With r2SCAN, we obtain for NiPt2Cd (space group P4/mmm) a mean atomic volume of 15.1 Å³/atom.